Calculated properties

half-Heusler LiGaSn, (310) facet by r2SCAN meta-GGA → surface energy 0.87 J/m²
Sc₄AlN₃ (space group Cmcm, no. 63), (021) facet by r2SCAN meta-GGA → surface energy 1.56 J/m²
CsAl₂SbTe₂ (space group P-4m2, no. 115), (114) facet by r2SCAN+rVV10 → surface energy 0.46 J/m²
ErCu₄Au (space group F-43m, no. 216), (111) facet, another cut of the same face by r2SCAN meta-GGA → surface energy 1.57 J/m²
Bi₃ScO₆ (space group R-3, no. 148), (10-10) facet by r2SCAN meta-GGA → surface energy 0.41 J/m²
Ac₂MgHfTe₆ (space group P2₁/c, no. 14), (101) facet by r2SCAN+rVV10 → surface energy 0.55 J/m²
RhPd₃ZnIn₃ (space group P4/nmm, no. 129), (113) facet by r2SCAN meta-GGA → surface energy 1.08 J/m²
Li₂BaSnSe₄ (space group I-42m, no. 121), (101) facet by r2SCAN meta-GGA → surface energy 0.48 J/m²
Zr₆CN₃ (space group R3, no. 146), (10-17) facet by r2SCAN meta-GGA → surface energy 2.26 J/m²
HfZr₂Cl₆ (space group Cm, no. 8), (010) facet by r2SCAN+rVV10 → surface energy 1.15 J/m²
KPtGa4Ge2 (space group Pmm2), (100) surface by r2SCAN+rVV10 → surface energy 0.76 J/m²
Pt₂ZnAl (space group P4/mmm, no. 123), (101) facet by r2SCAN+rVV10 → surface energy 1.80 J/m²
Sr₂Th₃Ge₃C (space group P6₃/mcm, no. 193), (10-11) facet by r2SCAN meta-GGA → surface energy 0.98 J/m²
Sc₂Hf₃Ir₃Cu₂Sn₂Sb₃ (space group Imm2, no. 44), (100) facet by r2SCAN meta-GGA → surface energy 1.73 J/m²
zinc dinitrate (space group Pa-3, no. 205), (100) facet by r2SCAN meta-GGA → surface energy 0.29 J/m²
cubic pyrochlore yttrium digermanate, (211) facet by DFT (PBEsol) → surface energy 1.74 J/m²